W on Ga's site with added H near the interface of amorphous Al2O3 on amorphous InGaZnO4 (6.7 Å into the amorphous InGaZnO4 from interface 1) was studied in r2SCAN (remark: one site in one model; includes a wider rearrangement of the stack; not checked against measurements), where its hydrogen binding energy with respect to interstitial H 4.7 Å into amorphous InGaZnO4 (positive = bound), Fermi level at the valence-band maximum of amorphous InGaZnO4 equals -0.46 eV, its E_b (positive if bound) vs. interstitial H 4.7 Å into amorphous InGaZnO4, E_F at mid-gap of amorphous InGaZnO4 equals -0.46 eV and its binding energy (positive if bound) relative to interstitial H 4.7 Å into the amorphous InGaZnO4, Fermi level at the CBM of amorphous InGaZnO4 equals -0.46 eV.